First-principles data

Task: estimate the r2SCAN result for Ta3ZrCa4N8 [R-3m].
Answer: modulus of rigidity (G) 153 GPa, Young's modulus of elasticity 366 GPa, Poisson ratio (ν) 0.20, crystallographic density Dx 7.65 g/cm³, bulk modulus under hydrostatic loading 204 GPa and universal anisotropic index 0.07

Q: What does r2SCAN give for BiInIr2Nb2 [I-42d]?
A: The modulus of rigidity (G) is 63.9 GPa, the Young's modulus of elasticity is 171 GPa, the Poisson ratio (ν) is 0.33, the crystallographic density Dx is 12.1 g/cm³, the bulk modulus under hydrostatic loading is 172 GPa and the universal anisotropic index is 0.00.